Computed values

(110)-oriented ZnBeTe$_2$ surface (space group I-42d), slab: large by the study of adsorption in HSE06+D4 (starting from r2SCAN+rVV10's structures) => E$_{ads}$ of N$_2$ (HSE06+D4) -0.35 eV, E$_{ads}$ of H$_2$O (HSE06+D4) -1.17 eV, N$_2$ adsorption energy minus H$_2$O adsorption energy using HSE06 with Grimme's D4 dispersion correction 0.82 eV